At the PBE0 level, Ba4Cd2Bi3As [Cm] shows a mixing enthalpy with respect to Cmc21 Ba2CdBi2 and Cmc21 Ba2CdAs2 of 6.993 meV per atom.